DFT results

[r2SCAN+U] Ba3Mn2NbO9 (C2/m): Ba 5p orbital occupancy per atom = 5.9, barycentre of the filled part of the Ba 5p band referenced to the valence band edge E_v = -10.64 eV, Mn 3d orbital occupancy per atom = 4.9, barycentre of the filled part of the Mn 3d band referenced to the valence band edge E_v = -4.10 eV, Nb 4d orbital occupancy per atom = 2.6, barycentre of the filled part of the Nb 4d band referenced to the valence band edge E_v = -4.20 eV
[GW (G₀W₀@HSE06)] 2H-BaCoO3 (P63/mmc): theoretical band-gap energy = 2.6 eV
[r2SCAN shifted to the HSE06 gap] silver ruthenium fluoride AgRuF5 (C2/c, no. 15): theoretical absorption onset relative to the band gap = 0.11 eV, photon energy hν at the 10 per micron onset of direct absorption = 3.00 eV, optical absorption coefficient for vertical transitions at a wavelength of 589 nm = 0.00 per μm, ideal solar conversion efficiency of a 0.5 micron thick PV cell without phonon-assisted absorption = 10.5 %
[r2SCAN] V-Cr-Co compound VCrCo2 (P4/mmm, no. 123): real part of the dielectric function at 633 nm = 12, ε″(633 nm) = 31